Simulation summary

With r2SCAN+rVV10, we obtain for tetragonal HgCdTe2(001) [zincblende (100)] grown on tetragonal Ca4P2O(001) a W_sep of 0.796 J m⁻², a shortest distance across the interface of 2.54 Å and an interface dipole Δ of 1.52 eV.
With r2SCAN+rVV10, we obtain for cubic LuNiSb(110) grown on SiC(110) (F-43m) a W_sep of 2.71 J m⁻², a shortest distance across the interface of 2.03 Å and an interface dipole Δ of -1.22 eV.
Calculations on monoclinic NbTe2(10-1) grown on cubic InAs(110) with r2SCAN+rVV10 (remark: this method failed a lab check: work of separation) yield a W_sep of 0.234 J m⁻².
With r2SCAN+rVV10, we obtain for the Sc2O3(110)/Au(111) interface an interfacial spacing d of 2.24 Å.
Calculations on HfNb on amorphous Al2O3 with r2SCAN with HSE06 band edges (remark: a learned potential made the glass; doubtful) yield a p-SBH of 4.54 eV.
Calculations on I4/mmm Sr2TiO4(001) on I4/mmm PbF4(001) with r2SCAN+rVV10 yield a W_sep of 0.937 J m⁻², a shortest distance across the interface of 2.41 Å and an interface dipole Δ of -4.26 eV.
Calculations on SrZnO2 in Pnma with r²SCAN yield a K0 of 104 GPa.
With r2SCAN+rVV10, we obtain for cubic BaZrO3(110) grown on cubic Gd2Ti2O7(110) a W_sep of 1.46 J m⁻², a shortest distance across the interface of 1.80 Å and an interface dipole Δ of 0.429 eV.
Calculations on R-3m RbLaO2(0001) on F-43m BAs(111)A, fit 3 with r2SCAN+rVV10 with HSE06 band edges yield a band offset VBM(RbLaO2) − VBM(BAs) of 0.163 eV and a band offset CBM(RbLaO2) − CBM(BAs) of 3.15 eV.
Calculations on ordered YTe0.25Se0.75 in P63/mmc with r²SCAN (remark: the crystal is unstable) yield a −ΔE for reaction with Mg(s) of 0.04 eV per Mg atom.
With r2SCAN+rVV10 with HSE06 band edges, we obtain for rhombohedral Al4C3(0001) on a rhombohedral La4Ti3O12(0001) substrate a band offset VBM(Al4C3) − VBM(La4Ti3O12) of 3.61 eV and a band offset CBM(Al4C3) − CBM(La4Ti3O12) of 1.26 eV.
Calculations on the tetragonal Ta5Si3(101)/tetragonal InGaSb2(100) [zincblende (110)] interface with r2SCAN+rVV10 with HSE06 band edges (remark: this method failed a lab check: a barrier's change between two metals on one substrate) yield an n-SBH of -0.0399 eV and a p-SBH of 0.152 eV.